Simulation summary

According to r²SCAN+rVV10, free-standing TiO$_2$ in the rutile structure (P42/mnm, (110) slab, thickness = 4 cation layers) (2×1 cell, with 1 × (O replaced by 2 F) on each face per 38 Å² cell) (remark: not checked against measurements; these methods wrongly put other TiO2 phases below rutile) has an energy relative to the bulk rutile (P42/mnm) phase and free HF and H2O at 0 K of 50.1 meV per cation.